DFT results

Q: What does a mean-field microkinetic model on rev-vdW-DF2 (worse than guessing on published processes) give for thermal ALD of Ir on Ir(111) from Ir(EtCp)(cod), then N2H4 (doses: 10 Pa for 2 s then 100 Pa for 10 s, with 5 s purges, cod: 1,5-cyclooctadiene) (remark: this model missed its lab check; the model has no sink for the precursor's carbon, so any that stays limits growth; self-limited growth)?
A: The net Ir growth per cycle (400 °C) is 1.3 atoms/nm².